Compound, Space group, Case, Theory, Result
V3S5, P-1, "substitutional W impurity at the vanadium site (W_V) (site 2 of 4), 1/12 substitution", PBEsol, average DOS within approximately ±0.4 eV of the Fermi level 0.573 states/eV per atom; spin polarisation of the electronic states near the Fermi level 8.44 %; net μ_spin per cell 4.167 Bohr magnetons; maximum site-projected spin moment 1.394 Bohr magnetons
AgAuMg2(110) slab, Fm-3m, 13.8-Å-thick slab, PBEsol, work function φ 4.1 eV
LiSbS, P21/m, "(100) surface, 8.8 Å film", r2SCAN, E_vac − E_VBM 4.8 eV
Ga3Pt4MnCa2, P-4m2, "neutral Ga antisite on the Pt site (Ga_Pt) (site 1 of 3), supercell of 30 atoms", HSE06, average DOS within approximately ±0.4 eV of the Fermi level 0.355 states/eV per atom; spin polarisation of the electronic states near the Fermi level -4.34 %; net μ_spin per cell 13.83 Bohr magnetons; maximum site-projected spin moment 4.344 Bohr magnetons
ordered Mg0.5Zn0.5SiO3(001) slab, C2/c, 9.9-Å-thick slab, HISS, E_vac − E_VBM 8.3 eV
LiNaTe(100) slab, P4/nmm, 11.2-Å-thick slab, GW (G₀W₀@r2SCAN), computed smallest valence-to-conduction band gap at the same k-point 3.803 eV
Pt7Sb, Fm-3m, -, r2SCAN, average DOS within approximately ±0.4 eV of the Fermi level 0.956 states/eV per atom
Zn2CuRu, R-3m, -, optPBE-vdW, computed band gap E_g 0.0 eV
Ta2Si (ditantalum silicide), I4/mcm, "substitutional Ir impurity at the Ta site (Ir_Ta), 1/16 substitution", r2SCAN+SOC, average DOS within approximately ±0.4 eV of the Fermi level 0.506 states/eV per atom
Y3Zn2Al3, Cmcm, -, r2SCAN, average DOS within approximately ±0.4 eV of the Fermi level 0.629 states/eV per atom
Al3Pt2Ba2, C2/m, -, PET-MAD-S 1.6 (machine-learned potential), bulk modulus B_0 62 GPa
pyrite-type stannic oxide, -, "substitutional Pb impurity at the Sn site (Pb_Sn), 1/8 substitution", PBEsol, ΔE_sub 2.5 eV